Crystal & Symmetry & Case & Functional & Result \\
\hline
WS$_2$ (tungsten(IV) sulfide) & - & isolated sheet, +0.8% in-plane uniaxial strain perpendicular to the shortest lattice vector & GFN1-xTB (tight binding) & calculated band gap 2.1 eV \\
Fe$_2$CoNi & P4/mmm & (001)-plane biaxial strain: -1.5% & DFT (PBE) & volume 11 Å³ per atom \\